1. hydroxylated (101) face of α-cristobalite SiO2 with 4.9 OH nm⁻² present as single silanols, band of the rock of CH3 bonded to Si (the highest in wavenumber of 3 such; 3 modes per cell) at the reacting site before the step O-SiMe3* + Al2Me6 → O-Al2Me5* + SiMe4 (earlier: SiMe3(NMe2) binds at O-H and loses NMe2 as HNMe2), cell covering 1.6 square nanometres: r²SCAN+rVV10 (remark: such values missed their lab check in r2SCAN+rVV10) harmonic wavenumber of the band's lowest mode 855 cm-1, harmonic wavenumber of the band's highest mode 874 cm-1, harmonic wavenumber (as seen by a field normal to the surface) 872 cm-1, harmonic wavenumber (as seen by a field parallel to the surface) 858 cm-1
2. bare molybdenum (110) substrate, band of the skeletal bend at CH bonded to two C and two Mo (the lower in wavenumber of 2 such; 2 modes per cell) at the reacting site before the step C5H5* + H* → CpH (earlier: CpH dissociates at a bond to H), cell covering 1.1 square nanometres: r²SCAN+rVV10 (remark: such values missed their lab check in r2SCAN+rVV10) harmonic wavenumber of the band's lowest mode 562 cm-1, harmonic wavenumber of the band's highest mode 569 cm-1
3. NH2/NH-terminated β-Si3N4(0001) (6.0 NH2 nm⁻², 6.0 NH nm⁻²), band of the rock of CH3 bonded to N (the highest in wavenumber of 3 such; 2 modes per cell) at the reacting site after the step N-H* + HfCp(NMe2)3 → N-Hf(C5H5)(NMe2)2* + HNMe2, cell covering 1.5 square nanometres: r²SCAN+rVV10 (remark: such values missed their lab check in r2SCAN+rVV10; the product may have lower forms) harmonic wavenumber of the band's lowest mode 1262 cm-1, harmonic wavenumber of the band's highest mode 1267 cm-1
4. Ge(100)-p(2×2) (clean, buckled dimers), band of the rock of CH3 bonded to N (mixed with the rock of CH3 bonded to C; N-C stretch of CH2 bonded to C and N; the higher in wavenumber of 2 such; 6 modes per cell) at the reacting site after the step Hf(NEtMe)4 → Hf(NEtMe)3* + NEtMe*, cell covering 1.3 square nanometres: r²SCAN+rVV10 (remark: the product may have lower forms) harmonic wavenumber of the band's lowest mode 1139 cm-1, harmonic wavenumber of the band's highest mode 1232 cm-1, harmonic wavenumber (as seen by a field normal to the surface) 1224 cm-1, harmonic wavenumber (as seen by a field parallel to the surface) 1161 cm-1